First-principles data

| Compound | Case | Functional | Remark | Result |
|---|---|---|---|---|
| reaction of the OH⁻ anion with Ge(SiH3)F2–SiH3 (model compound for SiGe) that cleaves the Ge–Si linkage in water | plus 3 explicit H2O, etchant conc. 1 M, proceeding associatively | PBE0-D3(BJ)/SMD//B3LYP-D4 | this method missed its lab check; ωB97M-V's barriers for Ge and SiGe are far above those from measured etch rates | Gibbs energy barrier at 25 °C (largest rise from the reactants or any minimum reached first) 108.6 kJ/mol; log10 of the Eyring rate per bond in s⁻¹ (25 °C, 1 mol/L of etchant) -6.2 |
| the aqueous oxidation of the Ge-Ge bond of Ge(GeH3)(OH)2-GeH3 (a cluster model of germanium) by Cl2 | 3 further explicit waters, etchant at 1 mol/L, one-step oxidation | r2SCAN-D4/SMD//B3LYP-D4 | this method missed its lab check; ωB97M-V's barriers for Ge and SiGe are far above those from measured etch rates | Gibbs energy barrier at 25 °C (largest rise from the reactants or any minimum reached first) 46.1 kJ/mol; log10 of the Eyring rate per bond in s⁻¹ (25 °C, 1 mol/L of etchant) 4.7 |
| water attack on the SiN_x model cluster Si(NH2)3-NHSiF3 in the aqueous phase with rupture of the Si–N bond | +3 explicit H2O, pure H2O, associative, not the lowest path found | ωB97M-V/C-PCM//B3LYP-D4 | this method missed its lab check; ωB97M-V's Si-N barriers are far below those from measured etch rates | Gibbs energy barrier at 25 °C (largest rise from the reactants or any minimum reached first) 90.1 kJ/mol |
| the aqueous cleavage of the Si-O bond of Si(CH3)-O at a corner of the cage Si4O6, whose other corners bear H (a cluster model of a low-k organosilicate) by HF | 3 further explicit waters, etchant at 1 mol/L, associative path | ωB97M-V/SMD//B3LYP-D4 | this method missed its lab check | Gibbs energy barrier at 25 °C (largest rise from the reactants or any minimum reached first) 58.6 kJ/mol; log10 of the Eyring rate per bond in s⁻¹ (25 °C, 1 mol/L of etchant) 2.5; log10 of the second-order Eyring rate constant per bond in L mol⁻¹ s⁻¹ (25 °C, dilute limit) 2.5 |
| reaction of the OH⁻ anion with Ge(GeH3)(SiH3)(OH)–SiH3 (model compound for SiGe) that cleaves the Ge–Si linkage in water | with 3 extra explicit water molecules and 1 M etchant, via a direct route with no adduct, other than the lowest route identified | PBE0-D3(BJ)/SMD//B3LYP-D4 | this method missed its lab check; rough, as a constrained structure stands in for a saddle; ωB97M-V's barriers for Ge and SiGe are far above those from measured etch rates | Gibbs energy barrier at 25 °C (largest rise from the reactants or any minimum reached first) 94.3 kJ/mol |
| Si–O bond cleavage in Si(OSiH3)F2-OSiH3 (a cluster model of SiO2) by HF in aqueous solution | 1 M etchant, 3 more waters treated explicitly, associative channel, distinct from the lowest-lying path found | DLPNO-CCSD(T)/CBS//B3LYP-D4 plus ωB97M-V/SMD solvation | this method missed its lab check | Gibbs energy barrier at 25 °C (largest rise from the reactants or any minimum reached first) 65.6 kJ/mol |
| NH2O⁻-induced splitting of the Si–N bond of the water-solvated silicon nitride cluster Si(OH)3-NHSiH3 | plus 3 explicit H2O, etchant conc. 1 M, proceeding associatively | r2SCAN-D4/SMD//B3LYP-D4 | this method missed its lab check; ωB97M-V's Si-N barriers are far below those from measured etch rates | Gibbs energy barrier at 25 °C (largest rise from the reactants or any minimum reached first) 50.2 kJ/mol; log10 of the Eyring rate per bond in s⁻¹ (25 °C, 1 mol/L of etchant) 4.0 |
| aqueous cleavage of the Si-O bond of Si(CH3)2(OSi(CH3)3)-OSi(CH3)3 by OH⁻ | plus 3 explicit H2O, etchant conc. 1 M, proceeding associatively | r2SCAN-D4/SMD//B3LYP-D4 | this method missed its lab check | Gibbs energy barrier at 25 °C (largest rise from the reactants or any minimum reached first) 90.4 kJ/mol; log10 of the Eyring rate per bond in s⁻¹ (25 °C, 1 mol/L of etchant) -3.0 |
| Si–N bond cleavage in Si(NH2)3-NHSi(CH3)3 (a cluster model of SiCN) by HF together with H3O⁺ in aqueous solution | 3 more waters included explicitly, 1 mol dm⁻³ etchant with its components already associated, proceeds associatively, not by the lowest path found | PBE0-D3(BJ)/SMD//B3LYP-D4 | this method missed its lab check; ωB97M-V's Si-N barriers are far below those from measured etch rates | Gibbs energy barrier at 25 °C (largest rise from the reactants or any minimum reached first) 53.7 kJ/mol |
| B–O bond cleavage in B(OH)2-OSi(OH)3 (a borosilicate glass cluster model) by H3PO4 in aqueous solution | 1 M etchant, 2 more waters treated explicitly, associative channel, distinct from the lowest-lying path found | ωB97M-V/C-PCM//B3LYP-D4 | this method missed its lab check | Gibbs energy barrier at 25 °C (largest rise from the reactants or any minimum reached first) 58.6 kJ/mol |
| reaction SiH2(OH)-SiH(SiH3)2 + H2O (Si-Si cleavage, aqueous, Si cluster model) | 3 additional explicit water molecules, pure water, direct pathway without an adduct | LC-ωPBE-D3(BJ)/SMD//B3LYP-D4 | this method missed its lab check | Gibbs energy barrier at 25 °C (largest rise from the reactants or any minimum reached first) 96.9 kJ/mol; log10 of the Eyring rate per bond in s⁻¹ (25 °C, in pure water) -4.2 |
| aqueous cleavage of the Si-O bond of Si(OSiH3)2(SiH3)-OSiH3 (a cluster model of silicon's native oxide) by HF2⁻ | plus 3 explicit H2O, etchant conc. 1 M, proceeding associatively | ωB97M-V/C-PCM//B3LYP-D4 | this method missed its lab check | Gibbs energy barrier at 25 °C (largest rise from the reactants or any minimum reached first) 57.3 kJ/mol; log10 of the Eyring rate per bond in s⁻¹ (25 °C, 1 mol/L of etchant) 2.8 |
| the aqueous cleavage of the Nb-N bond of NbO(OH)2-NHNbO(OH)2 (a cluster model of the oxidised surface of a nitride of Nb) by F⁻ | 3 further explicit waters, etchant at 1 mol/L, a path on which the metal first binds the new group | ωB97M-V/C-PCM//B3LYP-D4 | this method missed its lab check; the vibrations don't confirm a saddle; the metal has fewer neighbors than in many solids, so may react far more easily than its film; the metal may hold too few waters; ωB97M-V's barriers on metals are below measured ones; forms with a further bridge, which can be much lower, were left out | Gibbs energy barrier at 25 °C (largest rise from the reactants or any minimum reached first) 56.5 kJ/mol; log10 of the Eyring rate per bond in s⁻¹ (25 °C, 1 mol/L of etchant) 2.9 |
| the aqueous cleavage of the Si-O bond of Si((CH2)3NH2)(OH)2-OSiH3 (a cluster model of a low-k film or a silane's monolayer) by water | 3 further explicit waters, in pure water, an alternative to the lowest path found, associative path | LC-ωPBE-D3(BJ)/SMD//B3LYP-D4 | this method missed its lab check | Gibbs energy barrier at 25 °C (largest rise from the reactants or any minimum reached first) 69.3 kJ/mol |
| the aqueous oxidation of the Si-C bond of SiF3-CH3 (a cluster model of a low-k organosilicate) by H2O2 | 3 further explicit waters, etchant at 1 mol/L, multistep oxidation | ωB97M-V/SMD//B3LYP-D4 | this method missed its lab check; probably too high, as this functional overestimates saddles with a long O-O bond | Gibbs energy barrier at 25 °C (largest rise from the reactants or any minimum reached first) 141.1 kJ/mol; log10 of the Eyring rate per bond in s⁻¹ (25 °C, 1 mol/L of etchant) -11.9; log10 of the second-order Eyring rate constant per bond in L mol⁻¹ s⁻¹ (25 °C, dilute limit) -11.9 |
| Si–Sn bond oxidation by peracetic acid in water (SiH2(OH)–SnH3 cluster model of SiGeSn) | 1 M etchant, +3 explicit H2O, multi-step oxidation | PBE0-D3(BJ)/SMD//B3LYP-D4 | this method missed its lab check | Gibbs energy barrier at 25 °C (largest rise from the reactants or any minimum reached first) 63.5 kJ/mol; log10 of the Eyring rate per bond in s⁻¹ (25 °C, 1 mol/L of etchant) 1.7 |
| breaking of the Ge-Si bond in a cluster model of SiGe, GeH2(SiH3)-SiH3, on reaction with F⁻ in the aqueous phase | 3 more waters included explicitly, 1 mol dm⁻³ etchant, proceeds directly with no adduct | r2SCAN-D4/SMD//B3LYP-D4 | this method missed its lab check; ωB97M-V's barriers for Ge and SiGe are far above those from measured etch rates | Gibbs energy barrier at 25 °C (largest rise from the reactants or any minimum reached first) 174.2 kJ/mol; log10 of the Eyring rate per bond in s⁻¹ (25 °C, 1 mol/L of etchant) -17.7 |
| Si–O bond-breaking step in the wet etching of SiO2 (modeled by the Si(OH)2F-OSi(OH)3 cluster) by aqueous HF with H3PO4 | associative reaction path, 1 M etchant as a preformed complex, 3 added explicit waters | ωB97M-V/SMD//B3LYP-D4 | this method missed its lab check | Gibbs energy barrier at 25 °C (largest rise from the reactants or any minimum reached first) 47.7 kJ/mol; log10 of the Eyring rate per bond in s⁻¹ (25 °C, 1 mol/L of preassociated etchant) 4.4 |
| aq. HO2⁻ oxidation of SiH(OH)2-GeH3 (Si-Ge bond, cluster model for SiGe) | 3 extra explicit H2O, [etchant] = 1 M, multistep oxidation, not the lowest path found | r2SCAN-D4/SMD//B3LYP-D4 | this method missed its lab check; ωB97M-V's barriers for Ge and SiGe are far above those from measured etch rates | Gibbs energy barrier at 25 °C (largest rise from the reactants or any minimum reached first) 41.5 kJ/mol |
| Ge–O bond cleavage in Ge(OH)3-OSiH3 (a cluster model of SiGe oxide) by H2SO4 in aqueous solution | associative reaction path, 1 M etchant as a preformed complex, 3 added explicit waters | LC-ωPBE-D3(BJ)/SMD//B3LYP-D4 | this method missed its lab check | Gibbs energy barrier at 25 °C (largest rise from the reactants or any minimum reached first) 45.3 kJ/mol; log10 of the Eyring rate per bond in s⁻¹ (25 °C, 1 mol/L of preassociated etchant) 4.9 |
| the aqueous cleavage of the Si-N bond of Si(NH2)2(OH)-NHSiH3 (a cluster model of silicon nitride) by two HF | 3 further explicit waters, etchant at 1 mol/L, its parts already together, an alternative to the lowest path found, associative path | PBE0-D3(BJ)/SMD//B3LYP-D4 | this method missed its lab check; ωB97M-V's Si-N barriers are far below those from measured etch rates | Gibbs energy barrier at 25 °C (largest rise from the reactants or any minimum reached first) 54.2 kJ/mol |
| H2PO4⁻-promoted Si–O bond hydrolysis of the SiO2 cluster model SiF3-OSi(OH)3 in water | 1 M etchant, 3 more waters treated explicitly, associative channel, distinct from the lowest-lying path found | PBE0-D3(BJ)/SMD//B3LYP-D4 | this method missed its lab check; the vibrations don't confirm a saddle | Gibbs energy barrier at 25 °C (largest rise from the reactants or any minimum reached first) 53.3 kJ/mol |
| aqueous reaction Si(NH2)F2-N(SiH3)2 + HF + H3O⁺ (Si–N cleavage, silicon nitride cluster model) | 3 more waters included explicitly, 1 mol dm⁻³ etchant with its components already associated, proceeds associatively, not by the lowest path found | ωB97M-V/C-PCM//B3LYP-D4 | this method missed its lab check; ωB97M-V's Si-N barriers are far below those from measured etch rates | Gibbs energy barrier at 25 °C (largest rise from the reactants or any minimum reached first) 50.4 kJ/mol |
| aqueous cleavage of the Si-O bond of Si(C3H7)(OH)2-OSiH3 (a cluster model of a low-k film or a silane's monolayer) by OH⁻ | plus 3 explicit H2O, etchant conc. 1 M, proceeding associatively | ωB97M-V/SMD//B3LYP-D4 | this method missed its lab check | Gibbs energy barrier at 25 °C (largest rise from the reactants or any minimum reached first) 60.2 kJ/mol; log10 of the Eyring rate per bond in s⁻¹ (25 °C, 1 mol/L of etchant) 2.3; log10 of the second-order Eyring rate constant per bond in L mol⁻¹ s⁻¹ (25 °C, dilute limit) 4.2 |
| breaking of the Si-Ge bond in a cluster model of SiGe, SiH(OH)2-GeH3, on reaction with F⁻ in the aqueous phase | plus 3 explicit H2O, etchant conc. 1 M, proceeding associatively | LC-ωPBE-D3(BJ)/SMD//B3LYP-D4 | this method missed its lab check; ωB97M-V's barriers for Ge and SiGe are far above those from measured etch rates | Gibbs energy barrier at 25 °C (largest rise from the reactants or any minimum reached first) 51.0 kJ/mol; log10 of the Eyring rate per bond in s⁻¹ (25 °C, 1 mol/L of etchant) 3.9 |
| aqueous oxidation of the Si-C bond of Si(OH)3-CH3 (a cluster model of a low-k organosilicate) by peracetic acid | 3 extra explicit H2O, [etchant] = 1 M, multistep oxidation, not the lowest path found | ωB97M-V/SMD//B3LYP-D4 | this method missed its lab check; a structure keeps a stray imaginary mode; probably too high, as this functional overestimates saddles with a long O-O bond | Gibbs energy barrier at 25 °C (largest rise from the reactants or any minimum reached first) 168.5 kJ/mol |
| aqueous oxidation of the Si-Si bond of SiH-Si under the dimer of a nine-atom cage cut from Si(100) and capped with H (a cluster model of silicon) by H2O2 | 1 M etchant, +3 explicit H2O, multi-step oxidation | LC-ωPBE-D3(BJ)/SMD//B3LYP-D4 | this method missed its lab check | Gibbs energy barrier at 25 °C (largest rise from the reactants or any minimum reached first) 156.1 kJ/mol; log10 of the Eyring rate per bond in s⁻¹ (25 °C, 1 mol/L of etchant) -14.6 |
| Si–Si bond scission by HF2⁻ in water for the silicon model cluster SiH2F–SiH3 | 1 M etchant, 3 more waters treated explicitly, associative channel, distinct from the lowest-lying path found | r2SCAN-D4/SMD//B3LYP-D4 | this method missed its lab check; rough, as a constrained structure stands in for a saddle | Gibbs energy barrier at 25 °C (largest rise from the reactants or any minimum reached first) 60.8 kJ/mol |
| aqueous-phase Si–N bond breaking by NH3 in silicon nitride modeled by the Si(NH2)2F-NHSiH3 cluster | plus 3 explicit H2O, etchant conc. 1 M, proceeding associatively | PBE0-D3(BJ)/SMD//B3LYP-D4 | this method missed its lab check; probably overstates the barrier, as another protonated group would leave first; ωB97M-V's Si-N barriers are far below those from measured etch rates | Gibbs energy barrier at 25 °C (largest rise from the reactants or any minimum reached first) 91.6 kJ/mol; log10 of the Eyring rate per bond in s⁻¹ (25 °C, 1 mol/L of etchant) -3.3 |
| aqueous-phase H2O2 oxidation of the Si(SiH3)(OH)2-SiH3 cluster model of Si at its Si-Si bond | 1 M etchant, +3 explicit H2O, multi-step oxidation | r2SCAN-D4/SMD//B3LYP-D4 | this method missed its lab check | Gibbs energy barrier at 25 °C (largest rise from the reactants or any minimum reached first) 63.0 kJ/mol; log10 of the Eyring rate per bond in s⁻¹ (25 °C, 1 mol/L of etchant) 1.8 |
| the aqueous cleavage of the Si-O bond of Si(CH2SiH3)(OH)2-OSiH3 (a cluster model of a low-k film or a silane's monolayer) by HF with H3O⁺ | 3 further explicit waters, etchant at 1 mol/L, its parts already together, associative path | PBE0-D3(BJ)/SMD//B3LYP-D4 | this method missed its lab check | Gibbs energy barrier at 25 °C (largest rise from the reactants or any minimum reached first) 78.0 kJ/mol; log10 of the Eyring rate per bond in s⁻¹ (25 °C, 1 mol/L of preassociated etchant) -0.9 |
| reaction of the OH⁻ anion with Ga(OH)2(H2O)–NH2 (model compound for GaN) that cleaves the Ga–N linkage in water | 3 additional explicit water molecules, 1 M etchant, hydrolysis | r2SCAN-D4/SMD//B3LYP-D4 | this method missed its lab check; the metal has fewer neighbors than in many solids, so may react far more easily than its film; the metal may hold too few waters; ωB97M-V's barriers on metals are below measured ones | Gibbs energy barrier at 25 °C (largest rise from the reactants or any minimum reached first) 8.5 kJ/mol; log10 of the Eyring rate per bond in s⁻¹ (25 °C, 1 mol/L of etchant) 11.3 |